DFT-PBEsol run on (11-20)-oriented Ga3P2Sb surface in P3m1, film 4.0 angstroms in thickness finished: electron affinity = 3.8 eV
PBE+D3 run on (1 1 0)-oriented Si2CGe surface in Pmc21, film 9.0 angstroms in thickness finished: electron affinity = 4.2 eV
PBEsol+D3(BJ) run on BiSbS3, two-dimensional (2D) nanosheet finished: electron affinity = 5.3 eV
PBE+D3 run on MgSbSe3 in R-3, two-dimensional (2D) nanosheet, 2-layer stack finished: electron affinity = 5.0 eV
HSE06+D4 run on (11-20)-oriented ordered Hg0.8Zn0.2S surface in R3m, film 8.3 angstroms in thickness finished: electron affinity = 4.6 eV
HSE06+D3(BJ) run on MgO in F-43m, (110) surface, 16.3 Å film finished: electron affinity = 2.2 eV; vs experiment: MgO (Fm-3m): electron affinity = 1.2 eV
DFT (LDA) run on HfSe2 in P63/mmc, two-dimensional (2D) nanosheet, 3-layer stack finished: electron affinity = 5.9 eV
PBE+D3(BJ) run on (11-20)-oriented AgInTe2 surface in R3m, film 6.9 angstroms in thickness finished: electron affinity = 4.5 eV
DFT-PBE run on (1 0 0)-oriented ordered SrHf0.5Ti0.5O3 surface in I4/m, film 8.5 angstroms in thickness finished: electron affinity = 3.1 eV
HSE06@PBE run on Ca2SbCl in P3m1, (11-20) surface, 6.9 Å film finished: electron affinity = 2.5 eV
DFT (LDA) run on AlOCl in Pmmn, two-dimensional (2D) nanosheet, 1 layer thick finished: electron affinity = 2.2 eV
DFT-PBEsol run on (1 0 0)-oriented HfVO4 surface in P21, film 4.8 angstroms in thickness finished: electron affinity = 4.9 eV